formula; case; functional; E_kin,n of the outgoing fragment at 92.17 fs [eV]; E_kin,n of the outgoing fragment at 111.72 fs [eV]; E_kin,n of the outgoing fragment at 132.5 fs [eV]; E_kin,n of the outgoing fragment at 151.83 fs [eV]
initially bare Mo(110), then modified (added N: 7.2 per nm²); recoil ejection of MoN from the surface, kick along the outward normal to the group MoN as a whole with ligands that it shared with its neighbours, which has 10 Mo-Mo, 1 Mo-N and 2 N-Mo bonds to the surface and whose Mo lies 1.01 Å below the highest atom, 0.84 nm² cell at 0 K, one trajectory after a recoil of 16.71 eV, the departing fragment being the kicked atoms with any ligands that hung on them, less any that have broken away; r²SCAN molecular dynamics; 4.99; 2.96; 4.18; 2.37